Calculated properties

According to MACE-MPA-0 (machine-learned potential), tetragonal HfMn4Al8 (space group I4/mmm) (+2.25% shear deformation between [110] and [001]) has an energy relative to the unstrained cell of 1.505 meV/atom and a shear stress of 1.494 GPa. At the non-SCC DFTB (tight binding) level, β-tridymite SiO2 (space group P63/mmc) (+4.5% shear strain between [1-100] and [11-20]) shows an energy relative to the unstrained cell of 5.380 meV/atom and a shear stress of 2.366 GPa. According to PBEsol, monoclinic In3Ga2As2Sb3 (space group Cm) (+0.75% uniaxial strain parallel to [100]) has an energy relative to the unstrained cell of 0.393 meV/atom and a uniaxial stress, positive in tension of 0.605 GPa. At the GFN1-xTB (tight binding) level, Co3NiSi8 (space group C2/m) (+1.5% biaxial strain in the (100) plane) shows an energy relative to the unstrained cell of 4.396 meV/atom and a mean in-plane stress, positive in tension of 3.164 GPa. According to MEAM (force field), Co7Cu (space group C2/m) (-0.5% uniaxial strain along [001]) has an energy relative to the unstrained cell of 0.158 meV/atom and a uniaxial stress, positive in tension of -0.914 GPa. At the PBE level, CuAu-ordered InGaSb2 (space group P-4m2) (-1.2% uniaxial strain along [100]) shows an energy relative to the unstrained cell of 0.844 meV/atom and a uniaxial stress, positive in tension of -0.718 GPa. At the GFN1-xTB (tight binding) level, monoclinic Bi3SbSeTe5 (space group Cm) (biaxially strained by -1% in the (100) plane) shows an energy relative to the unstrained cell of 1.144 meV/atom and a mean in-plane stress, positive in tension of -0.622 GPa. According to PBEsol, monoclinic YScSi2O7 (space group C2) (+2% uniaxial strain parallel to [100]) has an energy relative to the unstrained cell of 3.220 meV/atom and a uniaxial stress, positive in tension of 4.407 GPa. At the SevenNet-0 (machine-learned potential) level, monoclinic In3Ga2AlN6 (space group Cm) ([001] axis strained by +1%, remaining dimensions unchanged) shows an energy relative to the unstrained cell of 1.016 meV/atom and a uniaxial stress, positive in tension of 2.361 GPa. According to LAK, trigonal Sc2GaN3 (space group P-3m1) (biaxially strained by -1.2% in the (0001) plane) has an energy relative to the unstrained cell of 5.891 meV/atom and a mean in-plane stress, positive in tension of -6.825 GPa. According to PBE, CuPt-ordered GaAlAs2 (-2.25% uniaxial strain parallel to [0001]) has an energy relative to the unstrained cell of 4.921 meV/atom and a uniaxial stress, positive in tension of -2.776 GPa. According to PBEsol, trigonal Hg2STe (space group P3m1) (-1% uniaxial strain parallel to [0001]) has an energy relative to the unstrained cell of 0.626 meV/atom and a uniaxial stress, positive in tension of -0.595 GPa. According to SevenNet-l3i5 (machine-learned potential), tetragonal Pb2TiTaO6 (space group P4/mmm) (+1% uniaxial strain parallel to [100]) has an energy relative to the unstrained cell of 1.003 meV/atom and a uniaxial stress, positive in tension of 2.395 GPa. At the PBEsol level, orthorhombic MnPO4 (space group Cmcm) (biaxially strained by +2% in the (001) plane) (remark: doubtful: it includes the strain energy of another functional's geometry) shows an energy relative to the unstrained cell of 13.14 meV/atom. At the r²SCAN level, monoclinic Mg2InVO6 (space group Cc) (biaxially strained by +3% in the (001) plane) shows an energy relative to the unstrained cell of 9.743 meV/atom and a mean in-plane stress, positive in tension of 4.064 GPa. At the PET-OMat-S (machine-learned potential) level, HfZr3CN3 (space group R3m) (+0.5% uniaxial strain along [1-100]) shows an energy relative to the unstrained cell of 0.300 meV/atom and a uniaxial stress, positive in tension of 1.617 GPa. According to PBE+D3(BJ), α-cristobalite GeO2 (space group P41212) (biaxially strained by +0.8% in the (110) plane) has an energy relative to the unstrained cell of 0.254 meV/atom and a mean in-plane stress, positive in tension of 0.309 GPa. According to PET-OMAD-S+D3(BJ) (machine-learned potential), rhombohedral Al6ScInN8 (space group R-3m) (biaxially strained by +2% in the (0001) plane) has an energy relative to the unstrained cell of 13.93 meV/atom and a mean in-plane stress, positive in tension of 11.91 GPa. At the PBEsol level, trigonal TlIn2P3 (space group P3m1) (+1.5% uniaxial strain parallel to [1-100]) shows an energy relative to the unstrained cell of 1.373 meV/atom and a uniaxial stress, positive in tension of 1.181 GPa. At the PBE level, Nb2MnCoSb2 (space group R3m) (-3% uniaxial strain along [11-20]) shows an energy relative to the unstrained cell of 9.588 meV/atom and a uniaxial stress, positive in tension of -5.673 GPa. At the PBE level, zinc-blende CuCl (+4.5% uniaxial strain parallel to [110]) shows an energy relative to the unstrained cell of 4.085 meV/atom and a uniaxial stress, positive in tension of 1.611 GPa. At the PET-OMat-S (machine-learned potential) level, trigonal Ge5Si3 (space group P3m1) (biaxially strained by -1.2% in the (0001) plane) shows an energy relative to the unstrained cell of 3.522 meV/atom and a mean in-plane stress, positive in tension of -2.139 GPa. At the PET-OMat-S (machine-learned potential) level, Pb2SbBr (space group P3m1) (+1.5% biaxial strain in the (0001) plane) shows an energy relative to the unstrained cell of 2.062 meV/atom and a mean in-plane stress, positive in tension of 0.490 GPa. According to PET-OMAD-S+D3(BJ) (machine-learned potential), trigonal MgI2O6 (space group P3) (biaxially strained by -1.6% in the (0001) plane) (remark: doubtful: it relaxed to a cell whose proportions differ from the given one's by over 8%) has an energy relative to the unstrained cell of 2.383 meV/atom and a mean in-plane stress, positive in tension of -1.726 GPa.